Computed values

Crystal, Case, Theory, Remark, Total electron-impact ionization cross section at 50 eV [Å²], Total electron-impact ionization cross section at 70 eV [Å²], Total electron-impact ionization cross section at 100 eV [Å²], Total electron-impact ionization cross section at 200 eV [Å²], Total electron-impact ionization cross section at 500 eV [Å²], Total electron-impact ionization cross section at 1000 eV [Å²]
gaseous Sn(tBu)(NMe2)3, name: (tert-butyl)tris(dimethylamido)tin, binary-encounter-Bethe (BEB) theory on Hartree-Fock orbitals with an ωB97M-V threshold, not checked against measurements, 35.7, 37.9, 36.9, 29.2, 17.0, 10.3
gaseous Ru(MeCp), name: (methylcyclopentadienyl)ruthenium, binary-encounter-Bethe (BEB) theory on Hartree-Fock orbitals with an ωB97M-V threshold, not checked against measurements; Hartree-Fock's electronic state may differ from DFT's, 19.8, 20.7, 20.0, 15.9, 9.35, 5.67
gaseous LuCl2, name: lutetium dichloride, binary-encounter-Bethe (BEB) theory on Hartree-Fock orbitals with an ωB97M-V threshold, not checked against measurements; Hartree-Fock's electronic state may differ from DFT's, 10.1, 10.5, 10.1, 8.03, 4.94, 3.16
gaseous MoCpBr2, name: dibromo(cyclopentadienyl)molybdenum, binary-encounter-Bethe (BEB) theory on Hartree-Fock orbitals with an ωB97M-V threshold, not checked against measurements; Hartree-Fock's electronic state may differ from DFT's, 21.8, 22.6, 21.7, 16.9, 9.75, 5.88
gaseous V(SH), name: (sulfanyl)vanadium, binary-encounter-Bethe (BEB) theory on Hartree-Fock orbitals with an ωB97M-V threshold, not checked against measurements; Hartree-Fock's electronic state may differ from DFT's, 8.41, 8.35, 7.81, 5.97, 3.46, 2.10
gaseous SnH2(NH3), name: amminedihydridotin, binary-encounter-Bethe (BEB) theory on Hartree-Fock orbitals with an ωB97M-V threshold, not checked against measurements, 8.91, 8.73, 8.00, 5.86, 3.25, 1.93
gaseous W(CO)5(OH2), name: aquapentacarbonyltungsten, binary-encounter-Bethe (BEB) theory on Hartree-Fock orbitals with an ωB97M-V threshold, not checked against measurements; its ionization threshold is unsure; Hartree-Fock's electronic state may differ from DFT's, 18.9, 20.8, 21.0, 17.6, 10.9, 6.74
gaseous Hf(NMe2)3(OH), name: tris(dimethylamido)(hydroxo)hafnium, binary-encounter-Bethe (BEB) theory on Hartree-Fock orbitals with an ωB97M-V threshold, not checked against measurements; Hartree-Fock's electronic state may differ from DFT's, 27.1, 29.0, 28.6, 23.0, 13.6, 8.29
gaseous SiH2(nPr), name: dihydrido(propyl)silicon, binary-encounter-Bethe (BEB) theory on Hartree-Fock orbitals with an ωB97M-V threshold, not checked against measurements, 11.9, 12.3, 11.8, 9.03, 5.16, 3.10
gaseous SiMe2(tBu), name: (tert-butyl)dimethylsilicon, binary-encounter-Bethe (BEB) theory on Hartree-Fock orbitals with an ωB97M-V threshold, not checked against measurements, 19.1, 20.1, 19.3, 15.0, 8.66, 5.21
gaseous MoCp(NH2)2, name: diamido(cyclopentadienyl)molybdenum, binary-encounter-Bethe (BEB) theory on Hartree-Fock orbitals with an ωB97M-V threshold, not checked against measurements; Hartree-Fock's electronic state may differ from DFT's; a ground state's spin is unsure, 19.9, 21.1, 20.6, 16.4, 9.70, 5.89
gaseous ZnCl(NiPr2), name: chloro(diisopropylamido)zinc, binary-encounter-Bethe (BEB) theory on Hartree-Fock orbitals with an ωB97M-V threshold, not checked against measurements, 21.6, 23.1, 22.7, 18.4, 11.1, 6.86
gaseous VCl, name: vanadium monochloride, binary-encounter-Bethe (BEB) theory on Hartree-Fock orbitals with an ωB97M-V threshold, not checked against measurements; its ionization threshold is unsure; Hartree-Fock's electronic state may differ from DFT's, 7.32, 7.41, 7.04, 5.50, 3.24, 1.98
gaseous Sn(vinyl), name: vinyltin, binary-encounter-Bethe (BEB) theory on Hartree-Fock orbitals with an ωB97M-V threshold, not checked against measurements, 9.95, 9.81, 9.02, 6.64, 3.69, 2.19
gaseous Mn(CO)4, name: tetracarbonylmanganese, binary-encounter-Bethe (BEB) theory on Hartree-Fock orbitals with an ωB97M-V threshold, not checked against measurements; its ionization threshold is unsure; Hartree-Fock's electronic state may differ from DFT's; a ground state's spin is unsure, 11.1, 12.6, 13.0, 11.5, 7.33, 4.62
gaseous MoCl2(PMe3)2, name: dichlorobis(trimethylphosphine)molybdenum, binary-encounter-Bethe (BEB) theory on Hartree-Fock orbitals with an ωB97M-V threshold, not checked against measurements; Hartree-Fock's electronic state may differ from DFT's; a ground state's spin is unsure, 35.0, 36.5, 35.0, 27.2, 15.7, 9.42